Crystal & Symmetry & System & Theory & Remark & Result \\
\hline
CaF2-type PtAl2 & - & - & PBEsol + Boltzmann transport with electron-phonon scattering & the same calculation in r2SCAN missed its lab check on Hall coefficients for a constant mean free path & ordinary Hall coefficient for ω_cτ ≪ 1 at 295 K (R_H < 0 for electrons) 1.32 ×10⁻¹⁰ m³/C; phonon-limited μ_H(295 K) 20 cm²/Vs \\
TaCp(CO)2 adsorbed on N-terminated ε-TaN(10-11) & - & - & rev-vdW-DF2 & - & shortest interfacial Ta–N bond, adsorbate Ta to surface N 2.09 Å; shortest adsorbate-surface Ta-Ta bond length 2.87 Å; shortest interfacial C–Ta bond, adsorbate C to surface Ta 2.04 Å; shortest interfacial O–Ta bond, adsorbate O to surface Ta 2.05 Å; maximum Ta-C bond length within the adsorbate 2.60 Å; d_max(C-C) within the adsorbate 1.43 Å \\
baddeleyite (ZrO2) & - & substitutional Cr on the Zr site (Cr_Zr), net spin 3 μB at charge -1 and 4 μB at charge -2 & HISS & such values missed their lab check & relaxation energy in charge state -1, from the equilibrium geometry of charge state -2 2.18 eV; relaxation energy in charge state -2, from the equilibrium geometry of charge state -1 1.49 eV \\
SiCl2 on a ScSi(010) surface terminated by both Sc and Si atoms (indexed with c < a < b) & - & - & rev-vdW-DF2 & this method missed its lab check & E_ads (negative if bound) -3.24 eV; ΔE_form with HCl, SiH4 and H2 gases as the energy reference -3.43 eV \\
reaction Cu(dmap)* → Cu(CH3N(CH3)CH2C(CH3)O)* + H* on Cu(111) & - & dmap: 1-dimethylamino-2-propoxide & harmonic transition-state theory on rev-vdW-DF2 & this method missed its lab check on barriers; the barrier may be too low, as DFT didn't follow the whole path & log₁₀ of the forward rate constant k_f (s⁻¹) at 200 °C 2.1; log₁₀ of the forward rate constant k_f (s⁻¹) at 300 °C 4.2; log₁₀ of the forward rate constant k_f (s⁻¹) at 400 °C 5.7; log₁₀(k_−1/s⁻¹), reverse step, per site with θ = 1 for each reacting adsorbate, T = 300 °C 4.6 \\
beta-Si3N4 & P63/m & interstitial N (N_i), charge -1, on the N site with 3 Si at 1.73 to 1.74 Å, atom: N with 1 N at 1.54 Å and 3 Si at 1.70 to 2.15 Å, part of the defect & r2SCAN ΔSCF & such values missed their lab check & N 1s core-level shift with respect to the site-averaged pristine bulk value -0.82 eV; initial-state N 1s binding-energy shift with respect to the N site average in the pristine crystal -0.63 eV; final-state relaxation contribution to the N 1s BE shift from the perfect-lattice N site average -0.19 eV \\
reaction of adsorbed NH with adsorbed O to form adsorbed OH and adsorbed N on iridium (211) & - & - & optB88-vdW//rev-vdW-DF2 & the same calculation in rev-vdW-DF2 missed its lab check & activation energy relative to the separately adsorbed reactants 1.17 eV \\
CH3C(C)CH3 adsorbed on the Ru(10-11) surface & - & - & rev-vdW-DF2 & - & shortest interfacial C–Ru bond, adsorbate C to surface Ru 2.13 Å; d_max(C-C) within the adsorbate 1.51 Å \\
C54 TiSi2(001)/F/C54 TiSi2(001) stack with an interfacial F coverage of 11.9 atoms/nm² & - & listed from the bottom up, close-packed rows parallel, with a the shortest axis and c the longest & PBEsol & the same calculation in r2SCAN missed its lab check; an idealized interface; the parted faces rebuild; a lower structure may exist & separation energy per unit area at the weakest plane 0.48 J/m2 \\
non-crystalline In–Ga–Zn oxide with [In]:[Ga]:[Zn] = 1:1:4 & - & O atom (bonded to 2 In, 1 Ga and 1 Zn; 2.98 Å from the defect) at an O vacancy holding one H (charge +1; as H on metal; the missing O was bonded to 1 In and 3 Zn; nearest metals Zn at 1.9 Å, Zn at 1.9 Å, Zn at 1.9 Å, In at 2.4 Å and Zn at 3.4 Å) & HSE06 on r2SCAN geometries & such values missed their lab check; a learned potential made the glass & ¹⁷O quadrupolar coupling constant C_Q 2.25 MHz \\
W (110), bare & - & reaction Hf(MeCp)2Me(OMe) → Hf(MeCp)2(OMe)* + Me* (Hf(MeCp)2Me(OMe) = methoxo(methyl)bis(methylcyclopentadienyl)hafnium) at a full inhibitor layer of acetylacetone (enol) (bound by Hacac → C5H7O2* + ½ H2; 2.7 per nm²), less one molecule per cell,, 1.48 nm² cell, gas at 10 Pa & transition-state theory on rev-vdW-DF2//r2SCAN+rVV10 & not checked against measurements; no saddle was found; the product can fall back, so it assumes a further step that takes 1 s; the products lie above the transition state; with estimated vibrations & log10 of the net rate per site in s⁻¹ at 150 °C, ignoring competing reactions -14.7; log10 of the net rate per site in s⁻¹ at 250 °C, ignoring competing reactions -14.7; log10 of the net rate per site in s⁻¹ at 350 °C, ignoring competing reactions -15.1 \\
decomposition of surface-bound AlHBr2 to surface-bound AlHBr and bromine adatom on Mo(110) & - & - & non-spin-polarized r2SCAN+rVV10//rev-vdW-DF2 & the same calculation in rev-vdW-DF2 missed its lab check; these minima needn't be the lowest & E_a,fwd (from the adjacent pre-TS minimum) 0.009 eV; reverse activation energy relative to the adjacent product-side local minimum 0.594 eV \\